According to MACE-MPA-0 (machine-learned potential), PtCo4In (P-6m2, hexagonal) has a bulk modulus B of 181 GPa.
According to HSEsol, a 2D slab of ScCl3 has a calculated bandgap energy of 5.41 eV.